With HSE06 hybrid DFT, we obtain for Ge3 Pb2 [Imma, #74] (remark: doubtful: it includes the strain energy of another functional's geometry) a formation energy of 0.24 eV/atom.
Calculations on hafnium monosilicide [P63/mmc, #194] with PET-OMAD-S (machine-learned potential) yield a formation energy of -0.10 eV/atom. When HfSi (Pnma) is measured, the formation enthalpy is -142 kJ/mol, or -0.737 eV/atom (298 K).